Formula & Space group & Theory & Incompressibility [GPa] \\
\hline
AgIn3As2Te2 & P-4m2 & DFT (PBEsol) & 50 \\